DFT results

Task: estimate the r2SCAN result for the (11-20) trigonal BaCaAg2Zn2 surface (P-3m1, #164) (d_slab = 7.0 Å).
Answer: surface energy γ 0.75 J m⁻²

Task: estimate the r2SCAN result for a neutral Ir-site vacancy in tetragonal IrCuO4 (I4_1md, #109) (24-atom supercell).
Answer: D(E) averaged from about 0.4 eV below to about 0.4 eV above E_F 0.582 states/eV per atom

Q: What does HSE06+D3 give for orthorhombic ScInS3 (Cmc2_1, #36)?
A: The lattice parameter along the a axis is 3.870 angstrom, the unit cell dimension b is 19.38 angstrom, the cell length c is 6.318 angstrom, the ρ is 3.587 g/cm^3, the average distance from each atom to its closest neighbor is 2.465 angstrom and the mean interlayer distance is 9.691 angstrom.

Q: What does HSE06 give for the (100) monoclinic Ta5Pt surface (C2/m, #12) (d_slab = 9.6 Å) (remark: doubtful: the cells may differ in a second way, such as a distortion that only some of them made, so their differences needn't come from the stated change)?
A: The electron work function is 3.99 eV.

Q: What does OFR2 give for a slab cut parallel to the (001) plane of Ni4Au2Sn7 (with a thickness of about 8 Å, orientation given in the ordered crystal's own axes)?
A: The D(E) averaged from about 0.2 eV below to about 0.2 eV above E_F is 0.620 states/eV per atom.

Q: What does SevenNet-l3i5 (machine-learned potential) give for Zr on the Pt site in Cu3Au-type VPt3 (1 out of 24)?
A: The ΔE_sub is -1.33 eV.

Task: estimate the r2SCAN result for tetragonal La2ScZn (P4mm, #99).
Answer: D(E) averaged from about 0.4 eV below to about 0.4 eV above E_F 1.187 states/eV per atom

Task: estimate the r2SCAN result for hexagonal ZrRhAs (P-62m, #189).
Answer: D(E) averaged from about 0.2 eV below to about 0.2 eV above E_F 0.410 states/eV per atom, G_VRH 61.99 GPa, polycrystalline Young's modulus (Hill) 167.0 GPa, elastic stiffness c11 240.9 GPa, elastic stiffness c12 154.9 GPa and elastic stiffness c13 144.5 GPa